DFT results

crystal, symmetry, method, RPA decomposition energy per H2 released [eV per molecule]
trigonal K2LiCrH6, "P-3m1, trigonal", the RPA on a reaction (on r2SCAN's orbitals), 0.42
tetragonal LaYH4, "P4/nmm, tetragonal", the RPA on a reaction (on r2SCAN's orbitals), 1.90